With r²SCAN + transition-state theory with r²SCAN vibrations, we obtain for the Si adatom on the Mo/Si-terminated (110) surface of C11b MoSi2 (bulk-terminated surface) (remark: this method missed its lab check on pure metals' adatoms; this ideal face wouldn't be stable in equilibrium) a log10 of the defect's own diffusion coefficient in cm²/s at 300 °C (across [-110]) of -8.7.